DFT results

* amorphous InGaZnO4, Ga atom (neighbours O at 1.84, 1.84 and 1.86 Å; nearest metal Zn at 2.80 Å; 1.63 Å from the defect) with the most spin in its sphere at an O vacancy (charge +1; the missing O was bonded to 2 Ga and 2 Zn; nearest metals Ga at 1.6 Å, Zn at 1.9 Å, Zn at 2.4 Å, Ga at 2.4 Å and Zn at 3.5 Å): r2SCAN (remark: a learned potential made the glass; this form is never the stable one in HSE06) net s spin on the atom (in its PAW sphere) 0.058 electrons, net p spin on the atom (in its PAW sphere) 0.088 electrons, net d spin on the atom (in its PAW sphere) 0.012 electrons